* ordered Hf$_{0.2}$Ti$_{0.8}$N [I4/m, #87]: DFT-PBEsol calculated band gap E$_{g}$ 0.00 eV
* ordered GaTe$_{0.5}$Se$_{0.5}$ [P3m1, #156], neutral antisite gallium on the tellurium sublattice (site 2 of 2), calculated in a cell of 32 atoms: DFT (LDA) calculated HOMO-LUMO gap 0.000 eV
* CoPtSi$_{4}$(11$\bar{2}$0) [R$\bar{3}$m, #166], 5.9 Å thick: DFT-r2SCAN (remark: doubtful: it includes the strain energy of another functional's geometry) surface energy per unit area 1.55 J m-2
* Cr$_{3}$Fe [Fm$\bar{3}$m, #225]: DFT-r2SCAN (remark: not the ground state) total magnetic moment per atom 0.57 μB/atom
* ordered Hf$_{0.5}$Ti$_{0.5}$Si, (100)-oriented film, ≈7-Å-thick layer, indices in the ordered crystal's lattice basis: MS2 E$_{vac}$ − E$_{F}$ 3.76 eV
* ZrTi$_{2}$N$_{3}$ [Immm, #71]: DFT-PBE a-axis length 3.090 Å, cell parameter along the b axis 4.395 Å, cell parameter along the c axis 9.282 Å, theoretical density 6.032 g cm⁻³, mean nearest-neighbour distance 2.142 Å, shortest nearest-neighbor distance 2.114 Å
* ZrMoN$_{2}$(11$\bar{2}$0) [P$\bar{6}$m2, #187], 7.5 Å thick: DFT-PBE electronic density of states near the Fermi level (within about 0.2 eV) 0.734 states/eV per atom
* ordered Sn$_{0.5}$Si$_{0.25}$Ge$_{0.25}$O$_{2}$ [Immm, #71]: DFT-PBEsol reciprocal of the direction-averaged inverse hole effective mass 1.355 m0, Voigt–Reuss–Hill shear modulus 114.1 GPa, E$_{VRH}$ 292.8 GPa, highest Γ-point phonon frequency of the simulation cell 800.8 cm^-1, mixing enthalpy with respect to Cmmm SnGeO$_{4}$ and Cmmm SnSiO$_{4}$ 2.833 meV/atom
* ordered Cd$_{0.5}$Zn$_{0.5}$Te [P$\bar{4}$m2, #115], neutral oxygen at an interstitial site, relative to the pure elements, supercell of 32 atoms: DFT-r2SCAN formation energy E$_{f}$ -0.44 eV
* B20 manganese monosilicide(001) [P2$_{1}$3, #198], 9.0 Å thick: DFT-PBE total magnetic moment per atom 0.77 μB/atom
* L11 PtCu(11$\bar{2}$0), 6.8 Å thick: DFT-PBEsol mean nearest-neighbour distance 2.555 Å, film thickness measured between the outermost atomic centers 5.183 Å, shortest nearest-neighbor distance 2.536 Å
* BaSnS$_{2}$(010) [P2$_{1}$/c, #14], 12.0 Å thick: DFT-PBEsol calculated minimum direct energy gap 1.812 eV; vs expt.: bulk BaSnS2 (monoclinic, P21/c): band gap = 2.4 eV